Ga dangling bond (backed by three N) with added NH2 near the interface of Al2O3 on Al0.25Ga0.75N(0001), 0.8 Å deep in Al0.25Ga0.75N, interface 1, Ga-face (0001) Al0.25Ga0.75N/Al2O3; hybrid DFT (HSE06) (remark: one site in one model; the glass itself may hold the carrier; a lower structure may be missing; the passivant also bonds to other atoms; its depth differs with its charge; this method missed its lab check); (+2/0) charge transition level above the VBM of Al0.25Ga0.75N: 0.71 eV
O_i near the SiO2/Al0.25Ga0.75N interface, both polar faces of Al0.25Ga0.75N, 0.5 Å into the amorphous SiO2 from interface 2, the N face, (000-1), of Al0.25Ga0.75N against SiO2, bonded to 2 Si at charge 0, bonded to 1 Ga + 1 Si at charge -2; HISS (remark: one site in one model; the defect moves or rebonds away from this site; not converged with the cell's size; an unsure charge correction; its depth differs with its charge; the same calculation in HSE06 missed its lab check); (0/-2) charge transition level above the VBM of Al0.25Ga0.75N: 3.03 eV
O_N near the interface of the Si3N4-capped polar faces of Al0.25Ga0.75N, 4.1 Å deep in Al0.25Ga0.75N, measured from interface 1, its cation face (0001) adjoining Si3N4; TASK (remark: one site in one model; a metastable level in HSE06; the same calculation in HSE06 missed its lab check); (+1/0) charge transition level above the VBM of Al0.25Ga0.75N: 3.67 eV; (0/-1) charge transition level above the VBM of Al0.25Ga0.75N: 3.56 eV